First-principles data

SrPdN in P42/mmc; r²SCAN; absorption of a small sphere in water (400 to 700 nm): 22 μm²/μm³; absorption of a small sphere in water (700 to 1350 nm): 14 μm²/μm³
GdAu2Si2 in I4/mmm; r²SCAN; states at the Fermi level: 0.23 per eV per atom
La$_3$Ni$_8$Zn in R3m; r²SCAN; field gradient Vzz (Zn): -2.09 ×10²¹ V/m²; field gradient's asymmetry (Zn): 0.00; quadrupole coupling size (Zn): 6.15 MHz; highest NQR line (Zn): 1.85 MHz
Dy2Au2In in P4/mbm; r²SCAN; electrons per atom (filled shells, In 5p): 2.4; band centre from the Fermi level (filled shells, In 5p): -2.31 eV
NiCo2F6 in P42/mnm; r²SCAN+U; mean Bader charge (Ni): 1.51 e; mean Bader charge (Co): 1.56 e; mean Bader charge (F): -0.77 e
Mg$_4$Pt$_2$In$_3$ in C2/m; r²SCAN; elastic constant (C46): -9.9 GPa
AgCuFeF$_6$ in C2/c; HSE06; calculated least direct gap: 3.13 eV
KFeInF6 in C2/c; r²SCAN+U; electron density of states mass: 0.41 m_e; effective density of conduction states at 300 K: 6.6e+18 per cm³; distance to the next conduction band of its spin: 0.60 eV; distance to the conduction bottom of the other spin: 0.13 eV; hole density of states mass: 27 m_e; effective density of valence states at 300 K: 3.6e+21 per cm³
Nb$_6$Mo$_3$Mn in P2$_1$/m; r²SCAN; mean Bader charge (Nb): 0.38 e; mean Bader charge (Mo): -0.63 e; mean Bader charge (Mn): -0.38 e
1T-Ta$_2$CS$_2$ in P$\bar{3}$m1; r²SCAN+rVV10; interband ε2 (0.5 eV): 55; interband ε2 (0.75 eV): 25; interband ε2 (1 eV): 6.9; interband ε2 (1.25 eV): 3.3; interband ε2 (1.5 eV): 2.6; interband ε2 (2 eV): 2.4
CrRh$_2$Au in P4/mmm; r²SCAN; interband ε2 (0.5 eV): 106; interband ε2 (0.75 eV): 79; interband ε2 (1 eV): 59; interband ε2 (1.25 eV): 55; interband ε2 (1.5 eV): 47; interband ε2 (2 eV): 33
BaCu2SiSeS3 in P1; r²SCAN; distance to the next valence band: 0.42 eV
KCoC$_4$O$_4$ in C2/c; r²SCAN; energy above hull: 272 meV/atom; cohesive energy: 5.62 eV/atom; density: 1.99 g/cm³
Hf$_6$RuIn$_2$ in P$\bar{6}$2m; r²SCAN; elastic constant (C11): 168 GPa; elastic constant (C12): 108 GPa; elastic constant (C13): 79.9 GPa; elastic constant (C33): 179 GPa; elastic constant (C44): 71.8 GPa
Cr(NH$_3$)$_4$(OH)Cl$_2$·2H$_2$O in P$\bar{1}$; HSE06; calculated band gap: 5.6 eV
Sr$_3$NbAs$_4$ in Pnma; r²SCAN+rVV10; states at the Fermi level per eV per atom of its element (Sr 4d): 0.046; states at the Fermi level per eV per atom of its element (Nb 4d): 0.24; states at the Fermi level per eV per atom of its element (As 4s): 0.011; states at the Fermi level per eV per atom of its element (As 4p): 0.097
Ba$_{13}$Sn$_8$Si$_6$P$_{22}$ in I$\bar{4}$2m; r²SCAN+rVV10; calculated least direct gap with spin-orbit coupling: 1.15 eV
Mg6RuZn12 in R-3; r²SCAN; width of hyperbolic range: 0.00 eV; mean interband ε2 from 800 to 2500 nm: 66
Nb$_4$AuB$_2$S in P$\bar{6}$m2; r²SCAN; resistivity times mean free path along worst axis: 20.7 ×10⁻¹⁶ Ω m²
RbScSnCl$_6$ in P312; r²SCAN+rVV10; distance to the next valence band: 1.44 eV
Rb$_2$NaHfOF$_5$ in I4mm; r²SCAN; electron mass (in the ab plane): 0.53 m_e; electron mass (along c): 0.49 m_e
Ba$_2$CoInO$_5$ in P2$_1$; r²SCAN; mean spins with what they induce (Co): 3.84 μB
PbGaCl$_3$ in C2/m; r²SCAN+rVV10 shifted to the HSE06 gap; refractive index at long wavelengths: 2.08; electronic permittivity: 4.34; refractive index at 589 nm: 2.17; birefringence at long wavelengths: 0.034; birefringence at 589 nm: 0.045; Abbe number: 18
Fe$_4$CoGa$_2$ in R$\bar{3}$m; r²SCAN; shear modulus: 64.9 GPa; Young's modulus: 170 GPa; Poisson ratio: 0.31; density: 8.26 g/cm³; hydrostatic bulk modulus: 147 GPa; universal anisotropy index: 2.7